Within r2SCAN, CuNb2O6 [C2/m] is found to have a hole mass (along b) of 4.0 m_e and a hole mass (along a) of 8.8 m_e.
Within r2SCAN+rVV10, KPdPaSe$_{3}$ [Cmcm] is found to have a formation energy of -1.41 eV per atom.
CoPdF$_{6}$ [R$\bar{3}$] was studied in r2SCAN+U, where its mean Bader basin volume (Co) equals 8.6 Å³, its mean Bader basin volume (Pd) equals 10.5 Å³ and its mean Bader basin volume (F) equals 12.9 Å³.
HoMoC$_{2}$ [Pnma] was studied in r2SCAN, where its mean Bader charge (Ho) equals 1.75 e, its mean Bader charge (Mo) equals 1.42 e and its mean Bader charge (C) equals -1.58 e.
Within r2SCAN+rVV10, Ba$_{3}$GdLuS$_{6}$ [R$\bar{3}$c] is found to have an electron effective mass of 0.97 electron masses.
Cs$_{3}$BaGe$_{2}$Br$_{9}$ [P$\bar{3}$m1] was studied in HSE06, where its theoretical least direct gap equals 2.86 eV and its theoretical band gap with spin-orbit coupling equals 2.77 eV.
Mg$_{8}$Pt$_{2}$Ag [Imm2] was studied in r2SCAN, where its field gradient Vzz (Ag) equals -4.13 ×10²¹ V/m² and its field gradient's asymmetry (Ag) equals 0.59.
Within r2SCAN, the 193Ir Mössbauer effect in Ni$_{5}$Rh$_{5}$Ir$_{2}$ [C2/m] is found to have an isomer shift against Ir metal (Ir) of 0.82 mm/s.